Formula & Symmetry & System & Functional & Result \\
\hline
Ca2MgMn2As2O2 & I4/mmm, tetragonal & double counting: following, kelvin: 600 & PBEsol+DMFT at 600 K with no U on the anions, paramagnetic & DMFT spectral gap in the paramagnetic state 0.7 eV; max. long-lived local moment mz (DMFT, PM phase) 4.4 μB; maximum DMFT instantaneous local moment √⟨m_z²⟩ 4.50 μB \\
lanthanum cobalt boride (LaCo4B) & P6/mmm, hexagonal & double counting: fixed, kelvin: 600 & PBEsol+DMFT at 600 K with a fixed double counting, paramagnetic & DMFT spectral gap in the paramagnetic state 0.0 eV; m*/m_band (DMFT) 2.3; DMFT Sommerfeld coefficient Cel/T per formula unit 83.8 mJ/(mol K²); max. long-lived local moment mz (DMFT, PM phase) 1.2 μB; maximum DMFT instantaneous local moment √⟨m_z²⟩ 1.72 μB \\